Simulation summary

With r2SCAN+rVV10, we obtain for Sb₂(PO₄)₂(P₂O₇) (P3̄, #147) a net spin moment of 0.0 μB/atom.

Calculations on Zr₂OsAl₃ (P6₃/mmc, #194) with r²SCAN (remark: the magnetic order is undecided) yield a net spin moment of 0.1 μB/atom.

Calculations on YNiB₄ (Pbam, #55) with r²SCAN yield a net spin moment of 0.0 μB/atom.

Calculations on La₆TaN₈ (Fm3̄m, #225) with r²SCAN (remark: the magnetic order is undecided) yield a net spin moment of 0.1 μB/atom.

Calculations on Tl2CuVSe4 (Fddd) with r2SCAN+rVV10 yield a net spin moment of 0.0 μB/atom.

With r²SCAN, we obtain for Si9N11 (P6/m) a net spin moment of 0.0 μB/atom.

Calculations on Ba₂AgO₃ (Cmcm, #63) with r²SCAN yield a net spin moment of 0.0 μB/atom.

Calculations on Ag₃ScSb₂S₆ (P3̄1c, #163) with r2SCAN+rVV10 yield a net spin moment of 0.0 μB/atom.

Calculations on Mg₈Zn₃O₁₁ (R3̄m, #166) with HSE yield a net spin moment of 0.0 μB/atom.

With r²SCAN, we obtain for Ba₂Ac₃As₂S₃ (I4/mmm, #139) a net spin moment of 0.0 μB/atom.

Calculations on TlBa₆Lu₂Ta₃O₁₈ (P3̄, #147) with r²SCAN yield a net spin moment of 0.0 μB/atom.

With r²SCAN, we obtain for NbCo₄P₂ (P4₂/mnm, #136) a net spin moment of 0.0 μB/atom.